Relaxed structures from a DFT study of one triplet O2 molecule in amorphous TiO2

They can include metastable forms, forms that only their symmetry keeps from distorting, and reference structures, such as a clean host or a free molecule. Many lattices were held, and may come from another functional. Learned potentials proposed many of the starting structures, and made any amorphous part.

A cell of the film with one added O2 (74 O and 36 Ti atoms, net moment 2 μB), relaxed in r2SCAN+rVV10:
110
Lattice="10.4854 0.1051 0.0141 0.1136 10.9797 0.2415 0.0164 0.2388 10.7109" pbc="T T T"
Ti 5.449 0.375 0.21
O 10.325 3.525 0.235
O 5.808 7.833 0.238
O 4.713 3.21 0.637
O 0.184 7.026 0.559
O 2.344 4.026 0.869
O 8.155 5.646 0.897
Ti 7.333 9.007 0.947
Ti 2.484 10.59 0.86
O 3.719 0.923 0.971
Ti 3.95 4.985 1.189
O 3.519 6.74 1.199
O 6.562 1.303 1.297
Ti 9.919 10.898 1.396
Ti 4.582 8.167 1.644
O 9.659 1.567 1.771
Ti 6.587 3.235 1.821
O 5.707 9.876 1.793
O 0.144 5.114 2.02
O 8.214 10.404 1.952
O 2.978 9.194 2.136
Ti 9.939 3.358 2.189
O 8.158 7.799 2.168
O 1.208 0.066 2.253
O 5.571 4.819 2.311
Ti 10.112 7.084 2.412
O 8.232 3.687 2.55
O 10.417 9.079 2.505
O 5.548 7.373 2.968
Ti 6.837 0.3 3.054
O 3.196 4.987 3.286
O 6.189 2.246 3.382
O 1.34 7.195 3.436
Ti 1.46 9.217 3.468
O 0.618 2.741 3.614
Ti 1.896 1.342 3.725
O 3.461 2.139 3.731
O 9.041 6.346 3.792
Ti 5.002 5.658 3.932
Ti 7.384 7.577 3.895
O 6.991 9.369 4.129
O 8.188 0.645 4.173
O 5.318 0.214 4.407
Ti 2.153 5.88 4.459
O 2.44 10.534 4.606
Ti 4.992 2.172 4.817
O 0.477 5.03 4.806
O 3.769 6.796 4.839
O 6.472 6.191 4.927
O 5.172 4.138 5.183
O 0.609 9.05 5.215
O 8.44 7.812 5.491
O 1.508 1.491 5.587
Ti 0.538 3.334 5.728
Ti 9.445 6.095 5.659
Ti 6.128 9.903 5.785
O 6.696 1.821 5.915
O 9.409 2.58 5.901
Ti 8.471 1.064 5.996
O 5.173 8.487 5.958
O 2.271 3.716 6.317
Ti 1.59 10.572 6.302
Ti 9.583 9.014 6.406
O 8.072 5.123 6.479
O 4.277 1.864 6.566
Ti 6.179 5.017 6.598
O 2.212 6.383 6.558
O 7.859 9.98 6.61
O 10.224 10.95 6.55
Ti 3.748 7.507 6.701
O 10.204 7.263 6.886
O 2.767 9.114 6.918
O 10.376 4.827 7.116
O 5.011 6.178 7.349
Ti 2.59 2.314 7.444
Ti 5.974 1.56 7.629
O 2.423 0.289 7.656
O 5.984 3.497 7.742
O 5.386 10.627 7.667
O 7.708 0.825 7.914
Ti 1.044 6.152 8.003
O 0.808 2.322 8.073
Ti 8.765 4.859 8.323
O 9.624 9.292 8.307
Ti 3.816 9.961 8.395
O 6.969 8.297 8.541
O 4.245 8.09 8.575
O 6.944 5.488 8.696
O 8.87 3.206 8.807
O 1.292 7.835 8.845
Ti 7.867 9.915 8.752
O 3.332 3.027 8.993
Ti 5.757 7.099 9.162
O 9.898 5.898 9.347
O 1.861 5.375 9.418
O 5.55 1.822 9.49
Ti 10.309 2.289 9.625
Ti 5.771 3.941 9.651
Ti 0.131 8.633 9.914
O 9.508 0.765 10.098
O 4.899 5.584 10.191
O 3.789 10.275 10.241
O 6.75 10.47 10.202
O 8.77 9.164 10.494
O 1.552 1.561 10.606
Ti 3.012 2.721 10.746
O 7.137 3.777 10.744
O 7.858 6.641 10.697
Ti 0.645 5.362 10.81
O 0.976 9.966 10.836

A cell of the film with one added O2 (74 O and 36 Ti atoms, net moment 2 μB), relaxed in r2SCAN+rVV10:
110
Lattice="10.4854 0.1051 0.0141 0.1136 10.9797 0.2415 0.0164 0.2388 10.7109" pbc="T T T"
Ti 0.847 5.287 0.132
Ti 5.281 0.3 0.225
O 5.778 7.77 0.349
Ti 2.49 2.529 0.502
O 0.628 7.054 0.699
Ti 2.383 10.509 0.7
O 4.374 3.137 0.809
O 9.633 1.495 0.998
O 2.34 4.462 0.984
Ti 4.08 5.054 1.046
Ti 7.311 8.949 1.045
Ti 9.863 10.612 1.146
O 3.416 0.886 1.159
O 6.369 1.246 1.317
Ti 6.477 3.194 1.678
Ti 10.024 3.222 1.657
O 8.213 3.543 1.746
O 10.293 5.154 1.844
Ti 4.594 8.212 1.8
O 3.719 6.595 1.935
O 5.644 9.855 1.863
O 2.902 9.086 1.997
O 8.192 10.385 1.978
O 1.294 2.467 2.213
O 8.105 7.589 2.153
O 5.582 4.811 2.294
O 1.083 10.831 2.316
Ti 10.069 7 2.441
O 10.29 8.924 2.425
Ti 6.893 0.354 3.096
O 5.654 7.528 3.137
Ti 1.376 9.133 3.349
Ti 2.046 1.229 3.43
O 6.32 2.325 3.403
O 1.22 7.103 3.491
O 3.126 4.815 3.722
O 3.578 2.067 3.801
O 9.46 3.261 3.84
Ti 4.878 5.77 3.811
O 9.119 6.413 3.967
Ti 7.419 7.563 3.994
O 8.286 0.754 4.197
O 8.468 3.853 4.244
O 7.183 9.417 4.171
O 5.448 0.235 4.42
O 2.504 10.451 4.354
Ti 2.106 5.863 4.651
Ti 5.063 2.263 4.807
O 6.518 6.058 4.821
O 3.707 6.959 4.765
O 1.21 1.459 5.051
O 0.473 4.886 5.079
O 0.526 9.23 5.085
O 5.129 4.162 5.173
O 8.346 7.772 5.733
Ti 9.435 6.122 5.82
Ti 6.225 9.908 5.807
O 6.733 1.93 5.949
O 5.392 8.406 5.909
Ti 8.475 1.064 6.044
Ti 1.559 10.675 6.053
O 9.398 2.567 6.244
Ti 0.483 3.396 6.374
O 2.307 3.504 6.527
Ti 6.173 5.006 6.496
Ti 9.594 9.049 6.45
O 4.301 1.943 6.649
Ti 3.877 7.579 6.634
O 2.444 6.268 6.654
O 10.486 7.347 6.66
O 2.875 9.165 6.7
O 7.92 10.087 6.665
O 10.257 10.937 6.685
O 8.049 5.245 6.814
O 10.374 4.971 7.442
O 5.272 6.256 7.363
O 2.383 0.344 7.467
Ti 5.919 1.647 7.613
O 5.352 10.656 7.564
Ti 2.672 2.257 7.763
O 5.919 3.637 7.865
O 7.642 0.918 7.972
Ti 1.188 6.304 8.018
O 0.745 2.334 8.057
O 9.553 9.085 8.342
Ti 3.803 9.98 8.262
O 4.27 8.169 8.488
Ti 8.738 5.111 8.68
O 6.944 8.591 8.686
O 1.435 8.004 8.766
Ti 8.036 10.154 8.925
O 8.876 3.384 9.151
O 7.252 5.975 9.241
Ti 5.913 7.262 9.21
O 3.157 3.089 9.337
O 5.255 1.668 9.429
O 1.983 5.495 9.363
O 9.99 6.341 9.478
Ti 10.149 2.112 9.616
Ti 5.173 3.731 9.623
O 9.368 0.452 9.696
Ti 0.106 8.365 9.884
O 4.708 5.578 10.074
O 3.772 10.349 10.161
O 6.757 10.508 10.343
O 1.485 1.352 10.378
O 6.643 3.669 10.53
O 0.369 3.622 10.67
O 8.837 9.146 10.688
O 0.859 9.829 10.737

A cell of the film with one added O2 (74 O and 36 Ti atoms, net moment 2 μB), relaxed in r2SCAN+rVV10:
110
Lattice="10.4854 0.1051 0.0141 0.1136 10.9797 0.2415 0.0164 0.2388 10.7109" pbc="T T T"
Ti 2.931 2.497 0.079
O 7.136 3.582 0.12
Ti 5.437 0.388 0.197
O 10.282 3.485 0.218
O 5.798 7.757 0.323
O 0.18 7.062 0.598
O 4.706 3.181 0.658
O 2.36 4.074 0.889
Ti 2.447 10.62 0.878
O 3.669 0.94 1.002
Ti 7.351 8.939 0.998
Ti 4.015 4.944 1.117
O 6.545 1.271 1.328
Ti 9.9 10.868 1.386
O 9.525 1.516 1.719
Ti 4.635 8.238 1.774
Ti 6.628 3.237 1.905
O 5.703 9.867 1.852
O 10.482 5.21 1.996
O 8.203 10.327 1.968
Ti 9.908 3.315 2.136
O 3.844 6.515 2.084
O 8.147 7.629 2.117
O 2.984 9.168 2.128
O 5.549 4.726 2.374
Ti 10.095 7.045 2.447
O 1.291 11.013 2.438
O 10.388 9.057 2.514
O 8.22 3.725 2.623
Ti 6.829 0.266 3.064
O 5.658 7.568 3.123
O 0.737 2.674 3.262
O 6.223 2.195 3.424
O 1.27 7.137 3.485
Ti 1.413 9.138 3.487
Ti 1.904 1.349 3.706
O 3.51 2.092 3.73
O 3.068 4.807 3.683
Ti 4.819 5.827 3.783
O 9.066 6.393 3.912
Ti 7.412 7.54 3.961
O 8.212 0.646 4.173
O 7.104 9.384 4.172
O 5.347 0.19 4.443
O 2.398 10.5 4.567
Ti 2.068 5.816 4.661
Ti 4.993 2.206 4.803
O 6.428 6.103 4.817
O 3.66 6.918 4.841
O 0.391 4.924 4.999
O 5.083 4.115 5.152
O 0.544 9.074 5.205
O 1.474 1.504 5.538
O 8.308 7.765 5.661
O 9.404 2.604 5.786
Ti 9.354 6.067 5.765
Ti 6.169 9.889 5.793
Ti 8.481 1.076 5.949
O 6.734 1.9 5.939
O 5.232 8.459 5.966
Ti 0.469 3.354 6.174
Ti 1.577 10.602 6.269
O 2.305 3.7 6.407
Ti 6.064 4.991 6.446
Ti 9.553 9.02 6.424
O 4.328 1.895 6.619
O 7.874 10.028 6.641
O 10.217 10.964 6.578
O 7.944 5.205 6.669
O 2.289 6.321 6.691
Ti 3.779 7.55 6.705
O 10.267 7.272 6.815
O 2.774 9.134 6.902
O 10.236 4.876 7.309
O 5.09 6.197 7.357
Ti 2.68 2.298 7.479
O 2.416 0.321 7.63
Ti 6.025 1.64 7.639
O 5.431 10.662 7.675
O 6.058 3.607 7.827
O 7.722 0.855 7.944
O 0.743 2.38 7.966
Ti 1.013 6.177 7.999
O 9.598 9.271 8.314
Ti 3.851 10.012 8.38
Ti 8.599 4.904 8.509
O 4.27 8.147 8.557
O 6.964 8.351 8.562
O 8.816 3.198 8.845
O 1.228 7.796 8.844
Ti 7.869 9.987 8.776
O 3.352 2.996 9.043
O 6.946 5.63 9.102
Ti 5.81 7.159 9.194
O 1.611 5.115 9.333
O 5.62 1.858 9.524
O 9.696 6.008 9.496
Ti 10.26 2.272 9.584
Ti 5.784 3.959 9.735
O 9.498 0.729 10.045
Ti 10.559 8.726 9.954
O 4.759 5.597 10.198
O 3.821 10.403 10.202
O 6.735 10.448 10.251
O 8.745 9.121 10.509
O 1.514 1.563 10.553
O 2.652 6.812 10.721
O 2.979 7.993 10.719
Ti 0.49 5.374 10.784
O 0.964 9.949 10.814

A cell of the film with one added O2 (74 O and 36 Ti atoms, net moment 2 μB), relaxed in r2SCAN+rVV10:
110
Lattice="10.5859 0.2102 0.2485 0.2099 10.8415 0.0935 0.2492 0.0987 10.7873" pbc="T T T"
O 7.51 3.662 0.26
Ti 4.149 8.354 0.504
O 10.247 9.663 0.525
O 6.789 1.189 0.628
O 4.365 4.428 0.742
O 1.635 4.863 0.663
Ti 5.749 2.686 0.774
O 0.285 6.914 0.793
Ti 3.321 0.367 0.872
Ti 6.708 10.244 0.902
O 9.511 4.652 0.968
O 3.297 6.827 1.132
O 1.376 0.139 1.298
O 7.314 6.284 1.312
O 4.244 1.795 1.425
O 9.655 1.857 1.427
O 5.935 8.241 1.383
Ti 1.667 6.206 1.97
Ti 7.963 4.612 2.081
Ti 10.308 8.677 2.091
O 6.179 3.794 2.265
O 3.731 9.85 2.337
Ti 0.221 1.102 2.452
O 1.532 2.392 2.562
Ti 4.554 4.847 2.598
O 1.521 8.181 2.607
O 8.717 8.11 2.746
O 6.996 10.257 2.684
Ti 7.014 7.438 2.91
O 2.676 4.929 3.049
O 10.252 10.253 3.125
O 8.595 3.464 3.294
O 0.213 6.112 3.278
O 5.109 6.391 3.384
Ti 2.491 9.429 3.585
O 7.647 5.829 3.742
Ti 2.457 3.159 3.876
O 4.399 3.511 3.953
O 1.394 0.092 4.164
O 6.716 1.418 4.318
O 9.738 1.463 4.354
O 6.308 8.381 4.393
Ti 6.812 10.223 4.466
Ti 8.235 2.528 4.843
O 3.562 8.615 4.805
O 3.253 1.688 4.921
Ti 10.114 10.481 5.006
Ti 5.179 2.185 5.113
O 1.178 3.035 5.148
Ti 10.498 7.018 5.118
Ti 4.717 7.155 5.133
O 0.505 8.578 5.157
O 6.646 3.659 5.282
O 8.422 9.973 5.263
O 5.322 10.784 5.527
Ti 7.562 5.202 5.572
O 9.15 4.097 5.794
O 3.594 5.911 5.763
O 0.942 5.762 5.892
Ti 1.641 1.236 5.969
O 8.894 6.745 6.021
O 6.124 6.288 6.119
O 8.282 1.682 6.598
O 2.559 10.264 6.618
O 10.788 11.077 6.736
Ti 10.777 4.342 6.814
Ti 4.345 9.818 6.762
O 5.098 2.378 6.93
O 4.94 8.114 7.04
Ti 1.127 9.022 7.083
O 0.302 2.305 7.279
Ti 2.613 5.849 7.344
O 2.206 7.679 7.255
O 2.665 1.758 7.461
O 1.868 4.167 7.504
O 7.418 5.121 7.659
O 7 10.144 7.671
Ti 9.37 1.381 7.922
O 9.999 8.335 7.857
Ti 5.849 6.602 8.024
Ti 8.948 6.776 7.971
O 4.583 10.851 8.235
O 9.992 5.288 8.26
O 6.723 0.245 8.354
Ti 4.33 1.79 8.44
O 4.204 5.702 8.461
O 7.359 7.636 8.475
Ti 1.595 2.499 8.879
O 0.996 9.498 8.886
O 9.189 10.691 8.95
O 8.69 2.794 9.06
Ti 7.187 3.998 9.187
O 1.814 6.042 9.269
O 5.786 2.834 9.543
O 3.241 3.393 9.474
O 0.285 1.26 9.557
Ti 9.691 9.153 9.632
O 0.524 3.708 9.786
O 6.554 5.658 9.805
O 5.312 7.772 9.877
O 2.763 1.078 9.963
O 9.314 7.075 9.957
Ti 3.343 5.02 10.242
Ti 1.515 10.544 10.339
Ti 10.883 5.869 10.488
Ti 7.107 7.372 10.577
O 7.984 9.162 10.644
O 2.952 9.397 10.665
Ti 9.641 3.018 10.778
O 5.251 10.422 10.979

A cell of the film with one added O2 (74 O and 36 Ti atoms, net moment 2 μB), relaxed in r2SCAN+rVV10:
110
Lattice="10.5859 0.2102 0.2485 0.2099 10.8415 0.0935 0.2492 0.0987 10.7873" pbc="T T T"
O 7.606 3.551 0.252
O 10.127 9.593 0.473
O 4.905 10.27 0.493
Ti 4.092 8.482 0.55
O 4.338 4.695 0.714
O 1.658 4.855 0.666
O 6.967 0.997 0.821
Ti 5.956 2.47 0.797
O 9.534 4.679 0.878
O 0.317 6.934 0.97
Ti 3.223 0.504 1.117
O 1.457 10.813 1.218
O 7.549 6.389 1.338
Ti 6.666 10.088 1.253
O 4.364 1.904 1.44
O 9.907 1.973 1.393
O 3.256 6.983 1.396
O 5.907 8.139 1.483
Ti 7.936 4.599 1.999
Ti 1.823 6.192 2.003
O 6.17 3.844 2.149
Ti 10.017 8.716 2.107
O 8.128 9.091 2.255
O 3.296 9.657 2.312
Ti 0.32 0.989 2.386
O 2.023 1.854 2.436
Ti 4.595 4.847 2.584
Ti 7.245 7.466 2.937
O 6.012 10.47 2.912
O 0.211 3.771 2.966
O 2.719 4.747 3.007
O 8.45 3.326 3.139
O 10.548 5.175 3.068
O 1.244 7.641 3.164
O 10.526 10.143 3.194
O 5.123 6.351 3.413
O 9.275 7.464 3.421
O 7.612 5.703 3.749
Ti 2.281 9.209 3.739
Ti 2.707 2.915 3.782
O 4.518 3.5 4.002
O 9.787 1.47 4.217
O 6.705 1.403 4.417
O 6.432 8.29 4.414
O 1.694 10.87 4.443
Ti 6.685 10.176 4.54
Ti 8.236 2.533 4.789
O 3.555 8.529 4.778
Ti 10.354 7.279 4.905
O 3.472 1.58 4.992
O 1.383 2.87 5
O 0.775 5.649 5.128
Ti 4.745 7.13 5.109
O 8.454 10.02 5.125
Ti 10.104 10.611 5.111
Ti 5.292 2.272 5.242
O 0.463 8.698 5.267
O 6.713 3.653 5.354
O 9.187 4.07 5.61
Ti 7.619 5.257 5.573
O 3.606 5.929 5.767
O 5.472 10.586 5.836
Ti 1.77 1.163 5.979
O 8.883 6.824 5.984
O 6.143 6.274 6.149
Ti 0.279 4.231 6.212
O 8.384 1.624 6.505
O 10.654 0.268 6.719
O 2.684 10.122 6.821
O 0.358 2.388 7.092
O 5.144 2.422 7.08
Ti 1.104 9.016 7.12
Ti 4.477 9.796 7.123
O 1.925 7.484 7.179
O 4.871 8.025 7.182
O 1.951 4.263 7.274
Ti 2.776 5.868 7.425
O 2.723 1.619 7.552
O 7.495 5.106 7.679
O 10.157 5.418 7.821
O 9.82 8.517 7.805
Ti 9.411 1.435 7.897
Ti 9.031 6.848 7.943
Ti 5.923 6.563 8.048
O 4.327 5.578 8.498
O 7.364 7.614 8.516
O 4.994 10.866 8.494
Ti 4.412 1.79 8.589
Ti 1.538 2.681 8.623
O 0.821 9.57 8.852
O 8.948 10.87 8.939
O 8.774 2.908 8.974
Ti 7.212 4 9.191
O 1.96 6.072 9.315
O 0.41 1.384 9.434
O 3.204 3.298 9.432
O 0.497 3.893 9.584
Ti 9.49 9.304 9.597
O 5.848 2.747 9.657
O 6.653 5.616 9.865
O 9.552 7.064 9.861
O 5.258 7.711 9.983
O 2.965 0.922 10.15
Ti 3.347 4.94 10.216
Ti 1.648 10.514 10.228
Ti 0.391 5.779 10.327
O 2.892 9.171 10.418
Ti 7.013 7.409 10.629
O 7.823 9.121 10.556
Ti 9.761 3.093 10.694

A cell of the film with one added O2 (74 O and 36 Ti atoms, net moment 2 μB), relaxed in r2SCAN+rVV10:
110
Lattice="10.5859 0.2102 0.2485 0.2099 10.8415 0.0935 0.2492 0.0987 10.7873" pbc="T T T"
O 4.951 10.246 0.232
O 7.586 3.646 0.253
O 6.771 1.195 0.42
Ti 4.171 8.292 0.375
Ti 5.757 2.76 0.648
O 1.606 4.813 0.648
O 4.399 4.372 0.708
O 10.158 9.598 0.664
O 0.259 6.848 0.77
Ti 3.342 0.356 0.94
O 3.267 6.687 0.879
Ti 6.686 10.307 0.891
O 9.564 4.581 1.01
O 4.319 1.795 1.306
O 7.351 6.228 1.293
O 5.857 8.133 1.359
O 9.755 1.757 1.499
O 1.645 10.776 1.682
Ti 1.681 6.21 1.925
Ti 8.005 4.553 2.103
O 6.216 3.737 2.205
Ti 10.285 8.522 2.2
O 1.711 8.127 2.471
O 3.851 10.045 2.548
Ti 0.253 1.054 2.589
O 1.589 2.33 2.632
Ti 4.544 4.727 2.554
O 8.602 8.149 2.687
O 6.947 10.346 2.665
Ti 6.952 7.387 2.866
O 2.62 4.93 3.032
O 8.605 3.421 3.343
O 5.1 6.3 3.311
O 10.396 10.063 3.299
Ti 2.393 9.55 3.424
O 10.745 6.619 3.511
O 7.669 5.803 3.727
O 4.371 3.4 3.801
Ti 2.461 3.179 3.933
O 1.409 0.114 4.344
O 6.261 8.336 4.313
O 9.691 1.364 4.378
O 6.702 1.387 4.476
Ti 6.792 10.22 4.457
O 3.469 8.601 4.773
Ti 8.204 2.463 4.91
Ti 4.726 7.023 5.032
O 3.274 1.729 5.071
Ti 10.092 10.429 5.139
O 1.164 3.023 5.219
Ti 10.508 7.04 5.222
O 6.702 3.65 5.322
O 0.529 8.549 5.297
O 8.385 9.92 5.305
Ti 5.192 2.307 5.376
Ti 7.641 5.211 5.536
O 5.256 10.548 5.468
O 3.44 5.991 5.652
O 9.188 4.123 5.861
O 0.874 5.722 5.996
O 6.064 6.165 6.048
O 8.862 6.797 6.038
Ti 1.732 1.244 6.077
Ti 4.109 9.477 6.302
O 4.428 3.75 6.522
O 8.371 1.689 6.652
Ti 10.805 4.239 6.929
O 4.961 8.017 6.93
O 2.574 10.301 6.858
O 10.775 10.996 6.851
O 5.468 1.653 7.05
Ti 1.114 9.014 7.224
Ti 2.62 5.847 7.33
O 2.284 7.717 7.316
O 0.416 2.2 7.371
O 2.838 1.758 7.614
O 1.878 4.174 7.559
O 7.46 5.195 7.625
O 10.036 8.287 7.937
Ti 9.392 1.264 8.008
Ti 4.428 2.824 7.977
Ti 5.879 6.593 7.967
Ti 8.933 6.771 7.997
O 5.007 10.29 8.347
O 9.955 5.266 8.442
O 7.351 7.681 8.399
O 4.201 5.704 8.452
O 6.223 10.257 8.476
O 8.959 10.587 8.896
Ti 1.692 2.343 9.018
O 0.909 9.49 9.024
O 8.77 2.756 9.074
Ti 7.394 4.079 9.164
O 1.782 6.028 9.266
O 5.885 3.115 9.373
O 3.238 3.432 9.551
Ti 9.618 9.137 9.704
O 10.771 1.351 9.849
O 0.563 3.588 9.832
O 6.611 5.706 9.78
O 5.3 7.784 9.763
O 9.216 7.101 9.998
O 2.546 1.049 10.218
Ti 3.309 5.133 10.293
Ti 10.852 5.776 10.456
Ti 1.418 10.475 10.539
Ti 7.148 7.335 10.589
O 7.93 9.157 10.701
O 2.913 9.376 10.729
Ti 9.689 2.912 10.816

A cell of the film with one added O2 (74 O and 36 Ti atoms, net moment 2 μB), relaxed in r2SCAN+rVV10:
110
Lattice="10.5859 0.2102 0.2485 0.2099 10.8415 0.0935 0.2492 0.0987 10.7873" pbc="T T T"
O 5.154 10.257 0.227
O 7.651 3.605 0.374
Ti 4.297 8.396 0.397
O 10.304 9.583 0.537
O 1.665 4.865 0.606
O 6.967 1.089 0.716
Ti 5.934 2.585 0.705
O 4.431 4.441 0.704
Ti 3.456 0.327 0.809
O 3.282 6.827 0.861
O 0.16 6.756 1.042
O 9.648 4.529 1.077
Ti 6.836 10.153 1.105
O 4.359 1.772 1.331
O 6.011 8.099 1.345
O 7.667 6.352 1.356
O 9.817 1.756 1.455
O 1.725 10.832 1.502
Ti 1.837 6.272 1.854
Ti 8.011 4.56 2.116
Ti 10.101 8.658 2.197
O 8.214 8.976 2.168
O 3.761 9.601 2.151
O 6.232 3.757 2.267
Ti 0.352 1.039 2.484
O 1.674 2.385 2.58
Ti 4.682 4.832 2.572
O 1.448 8.007 2.66
O 6.239 10.472 2.819
O 2.807 4.946 2.868
Ti 7.269 7.459 2.878
O 10.391 10.196 3.197
O 8.728 3.472 3.304
O 5.137 6.436 3.308
Ti 2.482 9.362 3.384
O 9.332 7.538 3.633
O 7.591 5.759 3.772
Ti 2.46 3.251 3.882
O 0.692 5.838 3.856
O 4.395 3.612 4.003
O 9.805 1.463 4.302
O 1.757 10.85 4.279
O 6.807 1.427 4.363
O 0.946 4.665 4.397
O 6.43 8.338 4.394
Ti 6.766 10.263 4.497
O 3.509 8.516 4.615
O 3.439 1.662 4.832
Ti 8.308 2.566 4.873
Ti 4.843 7.317 4.971
Ti 5.3 2.288 5.083
Ti 10.148 10.565 5.089
O 1.205 2.622 5.208
O 6.684 3.653 5.183
O 8.469 10.028 5.21
Ti 10.045 7.268 5.297
O 0.426 8.617 5.282
Ti 7.481 5.253 5.6
O 3.444 6.155 5.698
O 5.458 10.743 5.717
O 9.105 4.189 5.806
Ti 2.027 1.017 5.865
O 5.846 6.137 6.103
O 8.475 6.917 6.14
Ti 0.338 3.954 6.333
O 0.201 0.091 6.426
O 8.421 1.714 6.565
O 10.682 6.099 6.775
O 2.849 10.153 6.757
O 5.143 2.586 6.884
O 2.009 4.293 7.094
O 2.225 7.671 7.137
O 5.109 8.2 7.076
Ti 1.178 9.074 7.105
Ti 4.647 9.944 7.138
O 2.74 1.732 7.487
O 7.191 4.985 7.599
Ti 2.573 5.944 7.592
O 10.801 2.751 7.739
O 10.089 8.341 7.907
Ti 9.424 1.361 7.972
Ti 5.912 6.619 8.04
Ti 9.189 6.675 8.061
O 4.887 0.282 8.35
O 7.507 7.501 8.444
Ti 4.53 2.065 8.453
O 4.194 5.814 8.568
O 9.046 10.635 8.726
Ti 1.64 2.376 8.905
O 1.017 9.554 8.876
O 9.345 5.107 9.062
O 8.662 2.563 9.215
Ti 7.496 4.154 9.19
O 1.634 5.992 9.198
O 3.281 3.418 9.381
O 0.311 1.149 9.547
O 5.944 2.895 9.576
Ti 9.683 9.211 9.621
O 0.632 3.606 9.84
O 5.458 7.829 9.778
O 6.659 5.67 9.891
O 9.447 7.255 10.035
O 2.755 1.078 10.065
Ti 3.414 5.019 10.293
Ti 1.561 10.463 10.415
O 7.937 9.208 10.485
O 3.067 9.403 10.5
Ti 10.759 5.766 10.622
Ti 7.275 7.396 10.555
Ti 9.732 2.918 10.798

A cell of the film with one added O2 (74 O and 36 Ti atoms, net moment 2 μB), relaxed in r2SCAN+rVV10:
110
Lattice="10.5859 0.2102 0.2485 0.2099 10.8415 0.0935 0.2492 0.0987 10.7873" pbc="T T T"
O 4.959 10.223 0.249
O 7.547 3.618 0.261
Ti 4.19 8.274 0.37
O 6.771 1.127 0.501
O 10.214 9.644 0.498
Ti 5.819 2.696 0.649
O 4.477 4.409 0.695
O 1.537 4.855 0.69
Ti 6.712 10.204 0.845
Ti 3.333 0.364 0.902
O 0.216 6.868 0.944
O 9.518 4.61 0.995
O 3.282 6.74 0.993
O 1.347 0.1 1.31
O 4.281 1.81 1.3
O 7.417 6.313 1.253
O 5.899 8.145 1.342
O 9.624 1.823 1.437
Ti 7.937 4.588 2.04
Ti 1.667 6.205 2.024
Ti 10.324 8.733 2.082
O 6.194 3.742 2.246
Ti 0.179 1.078 2.453
O 3.723 10.063 2.508
O 1.512 2.343 2.574
Ti 4.607 4.782 2.596
O 1.539 8.166 2.592
O 7.13 10.189 2.596
O 2.729 4.771 2.802
Ti 7.077 7.46 2.837
O 8.81 8.051 2.857
O 10.268 10.245 3.167
O 8.643 3.479 3.251
O 0.372 5.941 3.455
O 4.987 6.324 3.513
Ti 2.462 9.468 3.622
O 7.559 5.819 3.658
Ti 2.393 3.144 3.885
O 4.356 3.465 3.918
O 6.729 1.42 4.198
O 6.212 8.463 4.241
O 1.359 0.099 4.258
O 9.695 1.444 4.353
Ti 6.837 10.285 4.391
O 2.575 6.259 4.738
Ti 8.217 2.568 4.776
O 3.539 8.624 4.802
O 3.199 1.718 4.946
Ti 5.187 2.191 5.07
O 6.596 3.666 5.094
Ti 10.099 10.488 5.055
O 1.082 3.037 5.17
O 2.613 5.124 5.231
Ti 10.451 7.032 5.165
Ti 4.829 7.317 5.15
O 0.527 8.584 5.161
O 8.383 9.971 5.264
Ti 7.454 5.241 5.509
O 5.381 10.888 5.516
O 9.055 4.133 5.735
O 8.813 6.784 5.926
Ti 1.63 1.274 6.011
O 6.402 6.674 5.983
O 0.536 5.896 6.337
O 8.202 1.704 6.566
O 4.23 6.105 6.572
O 2.659 10.303 6.732
O 5.041 2.559 6.846
O 10.782 11.071 6.761
Ti 10.589 4.285 6.913
Ti 4.511 10.056 6.917
O 5.078 8.388 7.074
Ti 1.218 9.069 7.072
O 2.234 7.672 7.248
O 0.243 2.277 7.318
O 6.726 4.837 7.419
O 2.667 1.788 7.498
O 1.761 4.199 7.53
Ti 2.561 5.888 7.657
O 10.038 8.426 7.807
Ti 9.258 1.311 7.887
Ti 5.676 6.549 7.903
Ti 9.047 6.86 7.876
O 4.812 0.26 8.227
O 9.309 5.014 8.182
O 7.43 7.499 8.312
Ti 4.413 2.013 8.423
O 8.917 10.628 8.831
Ti 1.585 2.498 8.909
O 4.099 5.802 8.863
O 0.947 9.573 8.858
Ti 7.302 4.059 8.963
O 8.629 2.637 9.09
O 1.655 6.092 9.295
O 5.842 2.915 9.465
O 3.2 3.383 9.527
O 0.268 1.261 9.611
Ti 9.672 9.2 9.563
O 0.421 3.741 9.698
O 6.702 5.633 9.711
O 5.4 7.779 9.749
O 9.417 7.098 9.89
O 2.744 1.017 9.963
Ti 1.547 10.553 10.348
Ti 3.341 5.016 10.419
Ti 7.171 7.322 10.465
Ti 10.808 5.856 10.646
O 7.988 9.092 10.617
O 2.94 9.331 10.677
Ti 9.618 2.96 10.752
